{"formula": "dissociation of adsorbed CH3CHCH into adsorbed CH3CCH and H on Mo(111)", "xc": "RPBE//rev-vdW-DF2", "remark": "not checked against measurements", "surface reaction energy ΔE, each adsorbate in its own cell [eV]": -0.37}
{"formula": "Ru(CH3CH)_ads → Ru_ads + CH3CH_ads on ruthenium (0001)", "xc": "optB88-vdW//rev-vdW-DF2", "remark": "this method puts whole depositions too far uphill", "surface reaction energy ΔE, each adsorbate in its own cell [eV]": -0.12}
{"formula": "reaction WBr5* + H* → WBr4* + HBr* on the W(110) surface", "xc": "rev-vdW-DF2", "remark": "this method puts whole depositions too far uphill", "surface reaction energy ΔE, each adsorbate in its own cell [eV]": 1.37}
{"formula": "reaction Rh(Me-amd)* + O* → Rh* + CH3NC(CH3)(O)NCH3* on Rh(111)", "case": "Me-amd: N,N'-dimethylacetamidinate", "xc": "r2SCAN+rVV10//rev-vdW-DF2", "remark": "this method puts whole depositions too far uphill; the slab's lower magnetic state isn't used", "surface reaction energy ΔE, each adsorbate in its own cell [eV]": 1.05}
{"formula": "Si(001)-(2×1):H (H-capped apart from the reacting sites, first atom dimer-bonded to one Sb)", "case": "reaction Cl* + H* → HCl(g) (recombinative desorption) at neighbouring atoms of two dimers in one row (Si-Cl and Si-H), no H on Sb, 2.36 nm² surface cell", "xc": "RPBE//r2SCAN+rVV10", "remark": "not checked against measurements", "ΔE_rxn (separated products) [eV]": 2.76}
{"formula": "SiOCH model surface of methylated a-SiO2 (2.8 Si-CH3/nm², 1.4 OH/nm²)", "case": "reaction OH* + Si(nBu)(OH)3 → C4H11O3Si* + H2O (Si(nBu)(OH)3 = butyltrihydroxysilane), cell footprint 1.45 nm²", "xc": "ωB97M-V//r2SCAN+rVV10", "remark": "not checked against measurements; one patch of a glass that a learned potential made; the slab may have a lower form", "reaction energy with the products still adsorbed, referenced to the separated reactants [eV]": -0.98, "energy of the separated products relative to the separated reactants [eV]": -0.69, "byproduct desorption energy, E_des [eV]": 0.29}
{"formula": "the reaction Al(C2H5)2F* → Al(C2H5)F* + C2H5* on Al/Ir-terminated IrAl(110)", "xc": "r2SCAN+rVV10//rev-vdW-DF2", "remark": "this method puts whole depositions too far uphill", "surface reaction energy ΔE, each adsorbate in its own cell [eV]": -0.22}
{"formula": "MoO2I(ads) → MoOI(ads) + O(ads) on Si-terminated tetragonal MoSi2(112)", "xc": "r2SCAN+rVV10//rev-vdW-DF2", "remark": "this method puts whole depositions too far uphill; the surface itself rearranges", "surface reaction energy ΔE, each adsorbate in its own cell [eV]": -0.10}
{"formula": "the reaction Ni(CH3CH(CH2)CH3)(tmeda)Cl* + H* → Ni(tmeda)Cl* + CH3CH(CH3)CH3* on Al/Ni-terminated NiAl(110)", "case": "tmeda: tetramethylethylenediamine", "xc": "optB88-vdW//rev-vdW-DF2", "remark": "this method puts whole depositions too far uphill", "surface reaction energy ΔE, each adsorbate in its own cell [eV]": -1.54}
{"formula": "the reaction PH* → H* + P* on Si-terminated NiSi2(111)", "xc": "optB88-vdW//rev-vdW-DF2", "remark": "not checked against measurements", "surface reaction energy ΔE, each adsorbate in its own cell [eV]": -0.55}
{"formula": "bare TiN(100) slab", "case": "reaction RuO4 → RuO3* + O* at a full inhibitor layer of 1,2,4-triazole (bound by triazole → C2H2N3* + ½ H2; 5.6 per nm²), cell footprint 1.78 nm²", "xc": "rev-vdW-DF2//r2SCAN+rVV10", "remark": "not checked against measurements", "reaction energy with the products still adsorbed, referenced to the separated reactants [eV]": -0.73}
{"formula": "H-terminated Si(100)-(2×1), one H per dimer atom", "case": "etch step (*Si)2(*SiH)SiH + H(g) → (*Si)(*SiH)SiH2 + *Si• (H• breaking the Si-Si back bond), simulation cell with a 1.18 nm² cross-section parallel to the surface", "xc": "HSE06-D3(BJ)//r2SCAN+rVV10 with a CCSD(T) cluster correction", "remark": "not checked against measurements", "reaction energy with the separated reactants as the zero of energy [eV]": -0.91}
{"formula": "non-crystalline HfO2 with 6.7 surface OH groups per square nanometer", "case": "reaction O-H* + HfCp(NMe2)3 → O-Hf(C5H5)(NMe2)2* + HNMe2 (HfCp(NMe2)3 = (cyclopentadienyl)tris(dimethylamido)hafnium) at a full inhibitor layer of trichloro(propyl)silane (bound by Si(nPr)Cl3 + H* → SiC3H7Cl2* + HCl; 2.5 per nm²), cell footprint 1.19 nm²", "xc": "optB88-vdW//r2SCAN+rVV10", "remark": "not checked against measurements; one patch of a glass that a learned potential made", "energy of the separated products relative to the separated reactants [eV]": 1.10}
{"formula": "dissociation of adsorbed CH3N(CH2)NH2 into adsorbed CH2N(CH2)NH2 and H on Cu(111)", "xc": "r2SCAN+rVV10//rev-vdW-DF2", "remark": "not checked against measurements", "surface reaction energy ΔE, each adsorbate in its own cell [eV]": 0.44}
{"formula": "disordered RuO2 layer on Ru(0001), with 3.8 OH per nm² (a model of ruthenium's native oxide)", "case": "reaction O-H* + Hf(NMe2)4 → O-Hf(NMe2)3* + HNMe2 (Hf(NMe2)4 = tetrakis(dimethylamido)hafnium) at a full inhibitor layer of (dimethylamino)trimethylsilane (bound by SiMe3(NMe2) + H* → SiC3H9* + C2H7N; 2.5 per nm²), 1.57 nm² cell", "xc": "optB88-vdW//r2SCAN+rVV10", "remark": "not checked against measurements; a surface atom is drawn up, over an unknown barrier; its electronic state is in doubt; one patch of a glass that a learned potential made", "reaction energy with the products still adsorbed, referenced to the separated reactants [eV]": -1.07}
{"formula": "bond cleavage in SiH2Cl2* giving SiHCl2* + H* on Si-terminated C54-TiSi2(111) after preadsorption of 10.3 Cl atoms nm⁻²", "case": "1.36 nm² of surface per periodic cell", "xc": "RPBE//rev-vdW-DF2", "remark": "not checked against measurements; the surface itself rearranges; the layer rearranges into a lower form than its reference; an adsorbed state may be short-lived; the layer rearranges into a higher form than its reference, and a lower one may exist; the layer has a lower arrangement that the search missed; may include a further rebuilding of the surface", "surface reaction energy ΔE, each adsorbate in its own cell [eV]": 0.79}